YZrIr2Al in I-4m2, -2.4% strain applied along the [001] axis by r²SCAN → mean lateral strain ε_lat 1.028 %
MgPb3SnS5 in R3m, -2.4% strain applied along the [0001] axis by r²SCAN → mean lateral strain ε_lat 0.836 %
ordered Sc0.5Al0.5N in P3m1, -2.25% strain applied along the [11-20] axis by r²SCAN → mean lateral strain ε_lat 0.751 %
α-B, +2.25% strain applied along the [11-20] axis by r²SCAN → mean lateral strain ε_lat -0.364 %
stannite-type Cu2HgGeS4, -2.25% strain applied along the [110] axis by r²SCAN → mean lateral strain ε_lat 0.751 %
Na2ThP2 in P-3m1, +4.5% strain applied along the [0001] axis by r²SCAN → mean lateral strain ε_lat -0.757 %
MgInBr2Cl in P4/mmm, +2% strain applied along the [110] axis by HSE06 → mean lateral strain ε_lat -0.515 %
rhombohedral LaAlO3 in R-3c, +1.2% uniaxial strain along [1-100] by r²SCAN → mean lateral strain ε_lat -0.280 %